Relaxed structures from a DFT study of the step HfCl4 → HfCl3* + Cl* on bare hexagonal La2O3(0001)

They can include metastable forms, forms that only their symmetry keeps from distorting, and reference structures, such as a clean host or a free molecule. Many lattices were held, and may come from another functional. Learned potentials proposed many of the starting structures, and made any amorphous part.

A slab (4 Cl, 1 Hf, 36 La and 54 O atoms), relaxed in r2SCAN+rVV10 with the first 45 atoms held:
95
Lattice="11.7859 0 0 -5.893 10.2069 0 0 0 25" pbc="T T F"
O 1.963 1.134 4.75
O 5.891 1.134 4.75
O 9.82 1.134 4.75
O -0.001 4.536 4.75
O 3.927 4.536 4.75
O 7.856 4.536 4.75
O -1.966 7.938 4.75
O 1.963 7.938 4.75
O 5.891 7.938 4.75
La -0.001 2.267 5.353
La 3.928 2.267 5.353
La 7.856 2.267 5.353
La -1.965 5.67 5.353
La 1.963 5.67 5.353
La 5.892 5.67 5.353
La -3.93 9.072 5.353
La -0.001 9.072 5.353
La 3.928 9.072 5.353
O 3.926 0 6.856
O 7.855 0 6.856
O 11.784 0 6.856
O 1.962 3.402 6.856
O 5.891 3.402 6.856
O 9.819 3.402 6.856
O -0.002 6.805 6.856
O 3.926 6.805 6.856
O 7.855 6.805 6.856
La 1.96 1.131 8.335
La 5.888 1.131 8.335
La 9.817 1.131 8.335
La -0.005 4.533 8.335
La 3.924 4.533 8.335
La 7.853 4.533 8.335
La -1.969 7.936 8.335
La 1.96 7.936 8.335
La 5.888 7.936 8.335
O -0.004 2.265 8.991
O 3.924 2.265 8.991
O 7.853 2.265 8.991
O -1.968 5.668 8.991
O 1.96 5.668 8.991
O 5.889 5.668 8.991
O -3.933 9.07 8.991
O -0.004 9.07 8.991
O 3.924 9.07 8.991
O 5.873 7.916 10.713
O 9.894 1.148 10.781
O 1.898 1.157 10.778
O -0.056 4.509 10.847
O 4.019 4.577 10.76
O 7.855 4.587 10.8
O 1.937 7.933 10.77
O 5.828 1.06 10.855
O -1.95 7.894 10.984
La 7.824 2.224 11.395
La 3.87 2.295 11.436
La 5.93 5.706 11.41
La 3.906 9.048 11.427
La -3.976 9.072 11.443
La 0.015 2.289 11.464
La 1.979 5.642 11.466
La 0.054 9.035 11.527
La -1.982 5.623 11.562
O 2.321 3.596 12.845
O 8.11 0.107 12.858
O 3.563 0.184 13.004
O 9.337 3.153 12.99
O 0.348 6.532 13.039
O 7.566 7.06 12.953
O 6.006 3.279 13.076
O 5.703 9.888 13.071
O 3.843 7.06 13.187
La 9.885 1.168 14.127
O 0.119 2.376 14.093
O -0.077 9.081 14.095
O -2.113 5.632 14.24
La 5.732 1.157 14.393
La 2.008 1.089 14.514
La 7.787 4.338 14.526
La 3.921 4.513 14.5
La -2.089 7.945 14.456
La 5.963 7.854 14.461
La 0.045 4.688 14.611
La 1.839 7.832 14.605
O 3.883 2.267 15.15
O 5.943 5.612 15.052
O 2.078 5.612 15.214
O -3.959 9.046 15.211
O 7.691 2.072 15.499
O 3.181 9.76 15.907
Cl -0.396 6.94 16.558
Cl 10.25 2.649 16.784
Hf 8.298 0.911 17.005
Cl 5.999 0.14 17.219
Cl 8.793 0.812 19.327

A slab (4 Cl, 1 Hf, 36 La and 54 O atoms), relaxed in rev-vdW-DF2 with the first 45 atoms held:
95
Lattice="11.7859 0 0 -5.893 10.2069 0 0 0 25" pbc="T T F"
O 1.963 1.134 4.75
O 5.891 1.134 4.75
O 9.82 1.134 4.75
O -0.001 4.536 4.75
O 3.927 4.536 4.75
O 7.856 4.536 4.75
O -1.966 7.938 4.75
O 1.963 7.938 4.75
O 5.891 7.938 4.75
La -0.001 2.267 5.353
La 3.928 2.267 5.353
La 7.856 2.267 5.353
La -1.965 5.67 5.353
La 1.963 5.67 5.353
La 5.892 5.67 5.353
La -3.93 9.072 5.353
La -0.001 9.072 5.353
La 3.928 9.072 5.353
O 3.926 0 6.856
O 7.855 0 6.856
O 11.784 0 6.856
O 1.962 3.402 6.856
O 5.891 3.402 6.856
O 9.819 3.402 6.856
O -0.002 6.805 6.856
O 3.926 6.805 6.856
O 7.855 6.805 6.856
La 1.96 1.131 8.335
La 5.888 1.131 8.335
La 9.817 1.131 8.335
La -0.005 4.533 8.335
La 3.924 4.533 8.335
La 7.853 4.533 8.335
La -1.969 7.936 8.335
La 1.96 7.936 8.335
La 5.888 7.936 8.335
O -0.004 2.265 8.991
O 3.924 2.265 8.991
O 7.853 2.265 8.991
O -1.968 5.668 8.991
O 1.96 5.668 8.991
O 5.889 5.668 8.991
O -3.933 9.07 8.991
O -0.004 9.07 8.991
O 3.924 9.07 8.991
O 5.872 7.919 10.717
O 9.893 1.149 10.784
O 1.898 1.156 10.784
O 4.018 4.575 10.762
O 7.853 4.586 10.807
O 1.939 7.932 10.777
O 5.827 1.062 10.856
O -0.055 4.512 10.852
O -1.95 7.895 10.994
La 7.824 2.224 11.402
La 3.87 2.294 11.443
La 5.928 5.709 11.416
La 3.906 9.05 11.434
La 0.013 2.29 11.472
La 1.982 5.64 11.473
La 0.054 9.038 11.533
La -3.978 9.073 11.452
La -1.982 5.621 11.573
O 8.112 0.109 12.864
O 2.328 3.598 12.86
O 3.558 0.186 13.017
O 9.33 3.156 12.999
O 7.559 7.06 12.965
O 5.999 3.28 13.096
O 0.354 6.53 13.055
O 5.702 9.885 13.085
O 3.847 7.048 13.196
La 9.879 1.171 14.147
O 0.115 2.383 14.09
O -0.076 9.087 14.101
O -2.112 5.634 14.25
La 5.733 1.161 14.422
La 2.003 1.09 14.529
La 7.781 4.338 14.536
La 3.923 4.513 14.518
La 5.958 7.856 14.483
La -2.091 7.95 14.468
La 0.046 4.694 14.631
La 1.843 7.83 14.613
O 5.943 5.614 15.091
O 3.878 2.266 15.183
O 2.08 5.613 15.248
O -3.962 9.048 15.241
O 7.709 2.073 15.52
O 3.182 9.735 15.915
Cl -0.397 6.952 16.566
Cl -1.499 2.61 16.812
Hf 8.31 0.892 17.034
Cl 5.994 0.146 17.24
Cl 8.816 0.763 19.359

A slab (4 Cl, 1 Hf, 36 La and 54 O atoms), relaxed in PBEsol with the first 45 atoms held:
95
Lattice="11.7859 0 0 -5.893 10.2069 0 0 0 25" pbc="T T F"
O 1.963 1.134 4.75
O 5.891 1.134 4.75
O 9.82 1.134 4.75
O -0.001 4.536 4.75
O 3.927 4.536 4.75
O 7.856 4.536 4.75
O -1.966 7.938 4.75
O 1.963 7.938 4.75
O 5.891 7.938 4.75
La -0.001 2.267 5.353
La 3.928 2.267 5.353
La 7.856 2.267 5.353
La -1.965 5.67 5.353
La 1.963 5.67 5.353
La 5.892 5.67 5.353
La -3.93 9.072 5.353
La -0.001 9.072 5.353
La 3.928 9.072 5.353
O 3.926 0 6.856
O 7.855 0 6.856
O 11.784 0 6.856
O 1.962 3.402 6.856
O 5.891 3.402 6.856
O 9.819 3.402 6.856
O -0.002 6.805 6.856
O 3.926 6.805 6.856
O 7.855 6.805 6.856
La 1.96 1.131 8.335
La 5.888 1.131 8.335
La 9.817 1.131 8.335
La -0.005 4.533 8.335
La 3.924 4.533 8.335
La 7.853 4.533 8.335
La -1.969 7.936 8.335
La 1.96 7.936 8.335
La 5.888 7.936 8.335
O -0.004 2.265 8.991
O 3.924 2.265 8.991
O 7.853 2.265 8.991
O -1.968 5.668 8.991
O 1.96 5.668 8.991
O 5.889 5.668 8.991
O -3.933 9.07 8.991
O -0.004 9.07 8.991
O 3.924 9.07 8.991
O 9.898 1.149 10.746
O 4.025 4.579 10.737
O 1.936 7.932 10.742
O 5.871 7.915 10.689
O 5.823 1.061 10.81
O 1.896 1.16 10.752
O -0.06 4.508 10.819
O 7.854 4.586 10.781
O -1.947 7.898 10.941
La 7.822 2.205 11.373
La 0.01 2.287 11.425
La 3.869 2.292 11.405
La 1.977 5.64 11.429
La 5.936 5.71 11.367
La -3.972 9.072 11.404
La 3.899 9.052 11.401
La -1.984 5.634 11.511
La 0.058 9.046 11.48
O 8.12 0.116 12.785
O 2.325 3.607 12.783
O 3.55 0.186 12.947
O 7.577 7.078 12.875
O 9.306 3.115 12.975
O 6.016 3.225 13.043
O 0.347 6.518 12.989
O 5.687 9.875 13.038
O 3.812 7.088 13.152
O 0.117 2.375 14.02
O -0.085 9.083 14.009
La 9.881 1.153 14.09
O -2.124 5.622 14.153
La 1.997 1.07 14.438
La 5.715 1.154 14.361
La 7.77 4.307 14.44
La 3.897 4.501 14.429
La 5.975 7.841 14.369
La -2.088 7.936 14.37
La 0.038 4.693 14.526
La 1.832 7.817 14.529
O 5.925 5.596 14.914
O 3.855 2.262 15.069
O 2.063 5.595 15.139
O -3.953 9.03 15.119
O 7.675 2.086 15.456
O 3.109 9.729 15.816
Cl -0.393 6.94 16.433
Cl 10.282 2.49 16.746
Hf 8.266 0.882 16.939
Cl 5.952 0.157 17.145
Cl 8.728 0.741 19.262
